Calculated properties

When the Y–Ca complex (Y(Al)–Ca(Al)) in wurtzite aluminum nitride (P6_3mc) (charge +1, spin 1, about Cs symmetry, nucleus: N with 4 Al at 1.86 to 1.90 Å, 2.79 Å from the atom with the most spin, mean of 2 alike) is calculated with r2SCAN on HSE06 geometries (remark: in a test radical the isotropic part was over 25% off the all-electron value), the isotropic hyperfine parameter A_iso of ¹⁴N is 2.42 MHz and the ¹⁴N anisotropic hyperfine constant b (A∥ = a + 2b) is 1.81 MHz.